Computed values

ordered GaTe0.5Se0.5 [R3m], (0001) biaxial strain, ε = +1.5% by rev-vdW-DF2 → strain energy 2.859 meV atom⁻¹, average in-plane normal stress (+ tensile, − compressive) 1.232 GPa
Hf2GaC [P63/mmc] by LAK → cell volume per atom 16.6 Å3/atom
BaZnOTe [P3m1] by r2SCAN+rVV10 → hole eff. mass (directional harmonic avg.) 0.312 m0
V3NbN4 [Pmm2], lattice parameters set to Ta3NbN4 values by PBEsol → mean nearest-neighbour distance 2.191 Å, V-site bond length averaged over the 6 nearest neighbours 2.204 Å
Mg6GeO8 [Fm-3m], at 3 GPa by PBEsol → cell volume per atom 9.7 Å3/atom
PdTeSe4 [C2/m] by rVV10 → cell volume per atom 25.2 Å3/atom
Ag3AuAl4 [I4mm] by PBEsol → density of states within about 0.4 eV of the Fermi energy 0.254 states/eV per atom, frequency of the highest optical mode at Γ in the computed cell 311.2 cm^-1
Rh3CuIn4 [P4/mmm] by LDA → density of states within about 0.2 eV of the Fermi energy 0.416 states/eV per atom
MgTiCu2Ga2 [P-3m1] by LDA+SOC → density of states within about 0.2 eV of the Fermi energy 0.339 states/eV per atom
KLi2Sb [Fm-3m] by LDA → calculated energy band gap 1.43 eV
KAuBr2 [R-3m] by HSE06 → calculated energy band gap 4.43 eV
PdSbAs [Pmn21], (001) biaxial strain, ε = +0.8% by SevenNet-0 (machine-learned potential) (remark: doubtful: it relaxed to a cell whose proportions differ from the given one's by over 8%) → min. optical phonon freq. at Γ (imag. as negative) 31.67 cm^-1
LiZnAsO4 [I-4] by PBEsol → bulk modulus K 58 GPa
Pb3Zn2Se5 [R3m] by rVV10 → formation energy per atom -0.54 eV per atom
MgHgS2 [P3m1], +1.5% uniaxial strain along [1-100] by PET-OMAD-S (machine-learned potential) (remark: without LO-TO splitting) → top zone-centre optical mode 345 cm^-1
Hg2Zn2S3Te [P3m1] by PET-OMAD-S (machine-learned potential) → elastic stiffness c44 16.48 GPa, Poisson's ratio from the Hill-averaged bulk and shear moduli 0.358, polycrystalline longitudinal sound velocity 3.468 km/s, isotropic aggregate VS 1.630 km/s, elastic-constant Debye temperature TD 189.2 K